Computed values

Crystal  Space group  Case  lab value  Method  Remark  Surface energy [J/m2]
(101̄0)-oriented CoPdSb₂ surface  P3̄m1  17.1 Å thin film  -  GGA-PBEsol  -  1.0
(100)-oriented Ta₂WTiC₄ surface  I4̄m2  4.4 Å thin film  -  GGA-PBEsol  -  1.9
(100)-oriented La₆ZnIn surface  I4/mmm  7.9 Å thin film  -  SevenNet-l3i5 (machine-learned potential)  -  0.4
(001)-oriented CaAg₂Sn surface  Pmmn  10.6 Å thin film  -  r²SCAN  -  0.7
(112̄0)-oriented La₂PtSe surface  R3̄m  12.4 Å thin film  -  GGA-PBEsol  -  1.0
(112̄0)-oriented HfTaSi₂C₄ surface  P3m1  4.9 Å thin film  -  PET-OMat-S (machine-learned potential)  -  1.8
(110)-oriented ScHfRhCo surface  F4̄3m  4.5 Å thin film  -  GGA-PBEsol  -  1.7
(110)-oriented Y₄Au₃Zn surface  P4/mmm  10.1 Å thin film  -  HSE12s  doubtful: it includes the strain energy of another functional's geometry  1.1
SrRuSi3  I4mm  (100) surface, 8.4 Å film  -  HSE  doubtful: it includes the strain energy of another functional's geometry  1.0
(001)-oriented Nb₄Au surface  C2/m  21.7 Å thin film  -  GGA-PBEsol  -  2.4
(100)-oriented Nb₂PdSi₂ surface  P4/mbm  9.6 Å thin film  -  GGA-PBEsol  -  2.6
MgO  P63mc  (11-20) surface, 8.1 Å film  MgO (Fm-3m): surface energy 1.2 J/m² (single crystal, solid-vapour)  HSE  -  1.4
(0001)-oriented Ti₄Nb₃Pt₂ surface  P3̄m1  8.4 Å thin film  -  PET-OMat-S (machine-learned potential)  -  3.1
(010)-oriented CdZn₂O₃ surface  Cc  10.1 Å thin film  -  HISS  doubtful: it includes the strain energy of another functional's geometry  1.0
(101̄0)-oriented Mg₃NiIn₃Ge₂ surface  P6̄2m  6.3 Å thin film  -  HSE  doubtful: it includes the strain energy of another functional's geometry  0.7
(110)-oriented Y₂ZnIn surface  Fm3̄m  10.3 Å thin film  -  MACE-MPA-0 (machine-learned potential)  -  1.0